First-principles data

Rh3Ga2Al2 [R-3m], Zn substituting for Al, 1 in 8 by r²SCAN => a 4.190 angstrom, c-axis length 20.29 angstrom, mean dopant-site bond length (CN = 7) 2.587 angstrom, relative change in volume per atom 0.007 %
cubic Ba₄ScPb₃O₁₂ [#229], In_Pb, 1 of 6 replaced by r²SCAN => a 8.515 angstrom, mean dopant-site bond length (CN = 6) 2.138 angstrom, relative change in volume per atom -0.486 %